Computed values

WCl5 adsorbed on bare TiN(111), ending in Ti, coverage 1.08 per nm², intact | r²SCAN+rVV10 (remark: the program warned about an electronic state; may include a change of the slab's magnetic state; the slab's magnetism is unchecked; the slab's magnetism is probably much exaggerated; at best metastable, as a reacted form is lower in r2SCAN+rVV10) | shortest W_ads–Ti_surf bond distance: 2.53 Å | shortest Cl_ads–Ti_surf bond distance: 2.45 Å | largest change in W–Cl bond distance upon adsorption: 0.265 Å